crystal  symmetry  system  theory  remark  result
rhombohedral MoCoSi4 (molybdenum cobalt silicide)  R-3m  -  MACE-MPA-0 (machine-learned potential)  -  elastic stiffness coefficient c44 113.8 GPa; Voigt-Reuss-Hill Poisson ratio ν_VRH 0.308; polycrystalline longitudinal sound velocity 6.519 km/s; transverse acoustic velocity v_T in polycrystalline form 3.436 km/s; elastic Debye temperature θ_D 474.3 K
monoclinic AgCdGaTe3 (silver cadmium gallium telluride)  Cm  57% unlike-species pairs, Cm ordering  GGA-PBEsol  doubtful: it relaxed to a cell whose proportions differ from the given one's by over 8%  enthalpy of formation -0.26 eV per atom
rhombohedral BiSb3S3  R-3m  under biaxial strain of +2% in the (0001) plane, other dimensions fixed  r²SCAN+D3(BJ)  -  average distance from each atom to its closest neighbor 2.803 Å; shortest S–X distance (X in the first shell) 2.734 Å; maximum first-shell bond length around sulfur 3.015 Å
CdSnTe2  P4/mmm  -  r²SCAN  -  mean density of states in a window of roughly ±0.2 eV centred on E_F 0.201 states/eV per atom; Fermi velocity averaged over the Fermi surface 6.582 10⁵ m/s
Cd3Sn2Se2Te3  C2/m  -  PET-OMat-S (machine-learned potential)  -  Hill-averaged shear modulus G_H 17.33 GPa; E_VRH 43.48 GPa; Voigt-Reuss-Hill Poisson ratio ν_VRH 0.255; polycrystalline longitudinal sound velocity 2.857 km/s; transverse acoustic velocity v_T in polycrystalline form 1.639 km/s; elastic Debye temperature θ_D 177.0 K
Ir3Au  P4/mmm  -  GGA-PBEsol  -  cell volume per atom 14.8 Å3/atom
rhombohedral Mo-Co-Pt-Al compound Mo2CoPtAl8  R3  under biaxial strain of -4.5% in the (10-10) plane, other dimensions fixed  EAM (force field)  doubtful: it relaxed to a cell whose proportions differ from the given one's by over 8%  E_strain 45.88 meV per atom; average in-plane stress (tensile positive) -11.80 GPa
cubic NaSrHfNbO6  F-43m  biaxial ε_∥ = +3%, (001) plane  LAK  -  m_e* 0.62 m_0
tetragonal carbon diselenide  P42/mnm  strained +2.25% in shear between [110] and [001]  rVV10  doubtful  m_e* 0.83 m_0
Sc6AlGaN8  C2  -  r²SCAN  -  m_e* 0.34 m_0
tetragonal Ba2NiN2 (barium nickel nitride)  I4/mmm  -  GGA-PBEsol  -  cell volume per atom 20.9 Å3/atom
monoclinic ordered Hf0.5Ti0.5Si0.5Ge0.5  P21/m  -  r²SCAN  -  cell volume per atom 16.4 Å3/atom
hexagonal silver copper selenide  P63/mmc  -  HSE  -  mean density of states in a window of roughly ±0.2 eV centred on E_F 0.017 states/eV per atom
rhombohedral MnSn3O8 (manganese tin oxide)  R-3m  with the lattice vectors of MnPt3O8  HSE  -  maximum atom-resolved spin moment 3.088 Bohr magnetons; median energy of optical transitions 8.437 eV
MgSc2Rh  P4/mmm  -  PET-OMat-S (machine-learned potential)  -  Hill-averaged shear modulus G_H 32.72 GPa; E_VRH 84.62 GPa; elastic stiffness coefficient c11 120.2 GPa; elastic stiffness coefficient c12 66.30 GPa; elastic stiffness coefficient c13 51.07 GPa; elastic stiffness coefficient c33 70.19 GPa
tetragonal Ca4SbAsBr2  I-4m2  -  r²SCAN0  -  calculated min. direct gap 3.047 eV